DFT results

HSE06+D3(BJ) gives ordered SnS1.5Se0.5 [#2] a calculated band gap of 1.44 eV.
DD-r2SCANH gives RbKAuBi [#40] a calculated band gap of 1.75 eV.
GGA-PBEsol predicts that ordered Sn0.375Si0.125Ge0.5 [#8] (at 0.5 gigapascals) has a calculated band gap of 0.00 eV.
HSE predicts that Cu2HgTiSSe3 [Cm] (+4.5% shear strain between [001] and [010]) has a calculated band gap of 1.03 eV.